According to r²SCAN, CoRh2Ni (I-4m2) has a density of 10.64 g/cm³, a mean distance to the nearest neighbour of 2.594 Å, a lattice constant a of 3.668 Å, a lattice constant c of 7.504 Å and a mean distance from the Ni site to its 12 nearest neighbours of 2.614 Å.
According to PET-MAD-S 1.6 (machine-learned potential), HfAlC2 (P4/mmm) (under uniaxial strain of +2.4% in the [001] direction) has a volume of 11.4 Å³/atom.
At the r2SCAN+D3(BJ) level, Nb4S3Se5 (P3m1) shows a formation energy of -1.09 eV/atom.
At the optB88-vdW level, Hf2TiSe6 (R-3) (ε_biax = -3% in the (0001) plane) shows a theoretical band gap of 0.00 eV.
According to vdW-DF3-opt1, Ta3V3Se4 (Amm2) has a density of states within about 0.4 eV of the Fermi level of 0.812 states/eV per atom and an energy of mixing from Ta3Se2 and V3Se2 in the I4/mmm structure of 23.91 meV/atom.
According to HSE, ordered In0.5Ga0.5 (P-6m2) has a theoretical band gap of 0.00 eV.
According to HSE, BeCdGe2Sb4 (I-4) has a mean electron effective mass of 0.17 m_e.
According to HSE, NbCo3Al2 (P4/mmm) (at 5 GPa) has a density of states within about 0.2 eV of the Fermi level of 0.306 states/eV per atom.
At the HSE level, ScMg6Y (P4/mmm) shows a lowest optical phonon at the zone centre (negative if imaginary) of 100.4 cm⁻¹.
According to r²SCAN, HfTi2Os3Al6 (Imm2) has a theoretical band gap of 0.34 eV.
At the DSH level, LiIrSe2 (R-3m) (lattice parameters set to LiIrS2 values) shows a theoretical smallest direct gap of 1.958 eV.
According to GGA-PBEsol, Ag7Cu (Fmmm) has a density of states within about 0.2 eV of the Fermi level of 0.274 states/eV per atom, a shear modulus (Hill average) of 32.54 GPa, a Young's modulus (Hill average) of 89.71 GPa, a Poisson's ratio (Hill average) of 0.379, a longitudinal speed of sound in a polycrystal of 3.965 km/s and a transverse speed of sound in a polycrystal of 1.753 km/s.